Computed values

ωB97X-D3(BJ) run on gaseous Ga(OH)(Me-amd)2, name: bis(N,N'-dimethylacetamidinato)(hydroxo)gallium finished: ∠(N–Ga–O)_max = 121 degrees